{"compound": "interstitial F in amorphous In-Ga-Zn oxide (In:Ga:Zn = 1:1:2)", "system": "Fermi level at the conduction band minimum, against ½F2", "method": "HISS", "remark": "a learned potential made the glass; not checked against measurements", "standard deviation over sites of the formation energy (charge -1) [eV]": 0.39}
{"compound": "As in place of one N atom in the top plane of the N-terminated ε-TaN(10-11) surface", "system": "structural relaxation displaces arsenic from the site", "method": "rev-vdW-DF2", "remark": "metastable, as the impurity lies lower away from the site", "height of As above the clean surface's top atoms [Å]": 0.94, "displacement of As from the lattice site [Å]": 0.94, "distance from As to the nearest Ta [Å]": 2.52, "Bader charge of As [e]": -0.91, "largest displacement of a host atom [Å]": 0.09}
{"compound": "amorphous HfO2 with 6.7 OH per nm²", "system": "reaction Ru(tmm)(CO)3 → Ru(tmm)(CO)2* + CO (Ru(tmm)(CO)3 = tricarbonyl(trimethylenemethane)ruthenium) at a full inhibitor layer of trimethoxy(propyl)silane (bound by Si(nPr)(OMe)3 + H* → SiC5H13O2* + CH4O; 2.5 per nm²), 1.19 nm² cell", "method": "rev-vdW-DF2//r2SCAN+rVV10", "remark": "not checked against measurements; from a constrained structure, not a true saddle; one patch of a glass that a learned potential made", "transition-state energy (relative to the separated reactants) [eV]": 4.78, "activation barrier (from the adsorbed state) [eV]": 5.21, "shift of the transition-state energy by the inhibitor (inhibited less uninhibited surface, each at its best site) [eV]": 3.88}
{"compound": "amorphous In-Zn oxide (In:Zn = 5:1)", "system": "metal with the most spin at an O vacancy (charge +1)", "method": "LAK on r2SCAN geometries", "remark": "not checked against measurements; a learned potential made the glass; the isotropic part lacks core polarization; such forms are almost never the stable ones; most sites may ionize in a larger cell", "isotropic ¹¹⁵In hyperfine coupling (mean over 10 sites where that is In) [MHz]": 2946, "isotropic ¹¹⁵In hyperfine coupling (lowest of 10 sites where that is In) [MHz]": 1298, "isotropic ¹¹⁵In hyperfine coupling (highest of 10 sites where that is In) [MHz]": 4254, "scatter (1σ) of the isotropic ¹¹⁵In hyperfine coupling (over 10 sites where that is In) [MHz]": 990}
{"compound": "bare (111) face of platinum", "system": "HfCl4 adsorbed on a full inhibitor layer of ethanol (bound by EtOH → C2H5O* + ½ H2; 4.2 per nm²), A = 1.67 nm², P = 10 Pa", "method": "transition-state theory on rev-vdW-DF2//r2SCAN+rVV10", "remark": "not checked against measurements; the reference layer relaxed to a lower form; with estimated vibrations", "log10 of the equilibrium fractional coverage by the intact molecule, ignoring reactions (250 °C)": -1.9}
{"compound": "bare bixbyite In2O3(111)", "system": "reaction InCl3(CO)2* + 3 H* (on O) → In vacancy holding 3 H + InCl3(CO)2(g) at a top In atom (originally bonded to 5 O), 1.78 nm² cell", "method": "r2SCAN+rVV10", "remark": "not checked against measurements; a state may be metastable", "desorption energy of the etch product [eV]": 2.49}
{"compound": "zincblende Si0.5Ge0.5", "system": "Cu_Si, chemically ordered alloy, defect charge 0, total spin 1/2, approximate point group Cs", "method": "PBEsol on HSE06 geometries", "remark": "not the lowest state that a search found; not HSE06's ground state; probably depends on the cell's size; a mean over unlike nuclei or directions; sensitive to the k-mesh", "net spin on all the Cu atoms [electrons]": 0.13, "net spin on all the Ge atoms [electrons]": 0.51, "net spin on all the Si atoms [electrons]": 0.35}
{"compound": "Si dangling bond back-bonded to one Ge, one O and one Si near the interface of HfO2/SiO2 on Si0.75Ge0.25(001) pseudomorphically strained to Si", "system": "0.6 Å into the Si0.75Ge0.25 from interface 1, the upper (001) face of Si0.75Ge0.25 against SiO2, total charge 0, reaction: Si-H + HCl → Si-Cl + H2", "method": "HSE06 + transition-state theory with a kT/h prefactor", "remark": "one path at one site in one model; not checked against measurements", "log10 of the zero-point-corrected forward rate per second (at 125 °C)": -20.1, "log10 of the zero-point-corrected forward rate per second (at 400 °C)": -6.4, "log10 of the zero-point-corrected reverse rate per second (at 125 °C)": -13.9, "log10 of the zero-point-corrected reverse rate per second (at 400 °C)": -2.7}
{"compound": "clean (010)-oriented NiSi surface (Pnma convention, b shorter than a and c)", "system": "O atom (in O3Ru; bonded to Ru, and to Si and Ni of the surface) of reacted RuO4 (split into O3Ru (on Ni and Si) and O (on Si)), 0.89 nm⁻² coverage", "method": "r2SCAN+rVV10", "remark": "the thin slab distorts; the surface is metastable, as it has a lower form; other products may be lower", "bond length O-Ru [Å]": 2.08, "bond length O-Si (to the surface) [Å]": 1.65, "bond length O-Ni (to the surface) [Å]": 1.98, "height above the adsorbate-free surface's top heavy atom [Å]": 1.0}
{"compound": "gaseous Fe(CO)4", "system": "name: tetracarbonyliron", "method": "CCSD(T)//ωB97X-D3(BJ)", "remark": "not checked against measurements; spin-contaminated", "anion vertical detachment energy [eV]": 2.96}
{"compound": "bare (111) face of copper", "system": "reaction [C6H5S]* + HfCl4 → Cl* + [C6H5S]HfCl3 at a full inhibitor layer of benzenethiol (bound by PhSH → C6H5S* + ½ H2; 5.4 per nm²), less one molecule per cell,, A = 1.48 nm², P = 10 Pa", "method": "transition-state theory on r2SCAN+rVV10", "remark": "not checked against measurements; from a constrained structure, not a true saddle; the products lie above the transition state; the top may be a constrained point on the way into the layer; with estimated vibrations", "Arrhenius activation energy of the reaction from the adsorbed state (250 °C) [eV]": 0.78, "log10 of the prefactor of the reaction from the adsorbed state in s⁻¹ (250 °C)": 12.7, "log10 of the rate constant of the reaction from the adsorbed state in s⁻¹ (250 °C)": 5.3, "log10 of the reaction probability per collision (250 °C)": -9.1}
{"compound": "zinc-blende AlP", "space_group": "F-43m", "system": "Ge on Al's site, charge +1", "method": "DFT-r2SCAN", "on-site force constant of Ge (in any direction) [eV/Å²]": 13.2}
{"compound": "Si dangling bond back-bonded to three Si atoms near the Al2O3/Si(001) interface", "system": "0.6 Å inside the Si from interface 2, where its bottom (001) surface meets Al2O3", "method": "DFT-HSE06", "remark": "one site in one model", "net spin moment (charge state -1) [μB]": 0.00, "length of the Si atom's shortest bond, to Si (charge state -1) [Å]": 2.377, "intrinsic atomic orbital (IAO) charge of the Si atom (charge state -1) [e]": -0.32}
{"compound": "a-In–Ga–Zn–O with cation ratio In:Ga:Zn = 1:1:4", "system": "O atom (neighbours Zn at 2.01 Å (which has 4 O), In at 2.15 Å (5 O), In at 2.16 Å (6 O), Zn at 2.18 Å (5 O)), quenched structure 2, no defects, broadening of 1 eV, energy axis shifted so the ZnO peak matches experiment", "method": "LAK with a full core hole on r2SCAN geometries", "remark": "such values missed their lab check; a learned potential made the glass", "onset of the O K-edge absorption (where the cross-section reaches 0.25 Mb) [eV]": 531.24, "centroid of the O K-edge absorption (over 528 to 548 eV) [eV]": 538.31, "peak energy of the O K-edge absorption (1st of 4 peaks) [eV]": 533.2, "peak energy of the O K-edge absorption (2nd of 4 peaks) [eV]": 537.8, "peak energy of the O K-edge absorption (3rd of 4 peaks) [eV]": 540.2, "peak energy of the O K-edge absorption (4th of 4 peaks) [eV]": 544.6}
{"compound": "bare (100) face of TiN", "system": "surface Ti atom (bonded to 5 N, and to S of the adsorbate; 0.1 Å below the adsorbate-free surface's top heavy atom) beside intact adsorbed HexSH, 0.86 nm⁻² coverage", "method": "PBEsol ΔSCF on r2SCAN+rVV10 geometries", "remark": "its lab check passed, but had no case like this", "core-level Ti 2p3/2 binding-energy shift (relative to the substrate's own line) [eV]": 0.06}
{"compound": "amorphous Ga-Zn oxide (Ga:Zn = 5:1)", "system": "O atom (bonded to 2 Ga and 2 Zn at 1.87 to 2.47 Å), defect-free, quenched sample 1", "method": "DFT-r2SCAN", "remark": "such values missed their lab check; a learned potential made the glass", "quadrupole coupling C_Q of ¹⁷O [MHz]": -4.60, "field-gradient asymmetry η": 0.86}
{"compound": "Cl interstitial in amorphous In-Ga-Zn-O (In:Ga:Zn = 5:1:3)", "system": "E_F = E_CBM, μ = ½E(Cl2)", "method": "DFT-r2SCAN", "remark": "a learned potential made the glass; not checked against measurements", "standard deviation over sites of the formation energy (charge -1) [eV]": 0.40}
{"compound": "amorphous TiO2 film surface with an areal OH density of 4.1/nm²", "system": "reaction MoCp2H2 → MoH(C5H5)2* + H* (MoCp2H2 = bis(cyclopentadienyl)dihydridomolybdenum), 1.46 nm² of surface per supercell", "method": "r2SCAN+rVV10", "remark": "one patch of a glass that a learned potential made", "length of the new Mo-O bond in the product [Å]": 2.19, "length of the new H-Ti bond in the product [Å]": 1.72}
{"compound": "lone Mg atom on a substrate-free pristine 1T-TiS2 single layer", "system": "as adsorbed", "method": "r2SCAN+rVV10", "remark": "this method missed its lab check", "distance from the sheet's mid-plane [Å]": 2.59}
{"compound": "bcc Mo(111) roughened by 0.5 monolayer of its own atoms on random lattice sites", "system": "arithmetic mean, n = 2 samples, simulation cell 155 Å² in area", "method": "LAK + Boltzmann transport", "remark": "the same calculation in r2SCAN missed its lab check", "diffuseness 1 - p of electron scattering (share of drift momentum lost, 0 if specular)": 0.856, "added resistivity times thickness per surface of a thick film [μΩ cm nm]": 10.18}
{"compound": "gas-phase dissociation ZnH(OMe) → ZnH + OCH3", "method": "ωB97M-V//ωB97X-D3(BJ)", "remark": "not checked against measurements", "bond dissociation energy at 0 K [eV]": 3.65}
{"compound": "OH-covered a-SiO2 with 4.1 OH nm⁻²", "system": "reaction O-H* + (O)2Al(OiPr)* → (O)3Al* + iPrOH (later ligand exchange; following O-H* + AlMe2(OiPr) → O-AlMe(OiPr)* + CH4 and then O-H* + O-AlMe(OiPr)* → (O)2Al(OiPr)* + CH4; the grafted Al is bonded to two O, one OH and one Si of the surface), slab model with a 1.45 nm² lateral cell", "method": "ωB97M-V//r2SCAN+rVV10", "remark": "not checked against measurements; one patch of a glass that a learned potential made", "reaction energy (to the separated products) [eV]": 2.44, "reaction energy (to the separated products, at the best site found) [eV]": 2.40, "reaction energy (to the adsorbed products, before desorption) [eV]": 0.17, "desorption energy of the gaseous product [eV]": 2.27}
{"compound": "wurtzite Ga0.67Sc0.33N(0001) film sandwiched between N-terminated NbN(111) electrodes under short-circuit conditions", "system": "8 cation monolayers, alloy ordered with zigzag chains of the minor cation, misfit taken up by straining the rocksalt NbN, atomically abrupt interfaces, no domain walls, numbering starts at the interface with negative polarization charge", "method": "r2SCAN+rVV10", "remark": "not checked against measurements; the electrode is strained by up to 6.2%; an electrode reconstructed", "mean cation Bader charge in cation plane 1 [e]": 1.72, "mean cation Bader charge in cation plane 2 [e]": 1.71, "mean cation Bader charge in cation plane 3 [e]": 1.70, "mean cation Bader charge in cation plane 4 [e]": 1.70, "mean cation Bader charge in cation plane 5 [e]": 1.70, "mean cation Bader charge in cation plane 6 [e]": 1.70}
{"compound": "amorphous InGaZnO4 of low density (5.24 g/cm³)", "system": "In atom (neighbours O at 2.06, 2.06, 2.21, 2.23 and 2.23 Å; nearest metal Zn at 3.14 Å; 5.02 Å from the defect) at an O vacancy (charge +1; the missing O was bonded to 2 Ga and 1 Zn; nearest metals Ga at 1.6 Å, Ga at 1.8 Å, Zn at 2.0 Å, Zn at 3.1 Å and Ga at 3.7 Å)", "method": "LAK on r2SCAN geometries", "remark": "not checked against measurements; a learned potential made the glass; the isotropic part lacks core polarization; this form is never the stable one in HSE06", "isotropic ¹¹⁵In hyperfine coupling [MHz]": 36.0, "principal ¹¹⁵In hyperfine value (smallest in size) [MHz]": 33.2, "principal ¹¹⁵In hyperfine value (middle in size) [MHz]": 33.6, "principal ¹¹⁵In hyperfine value (largest in size) [MHz]": 41.1}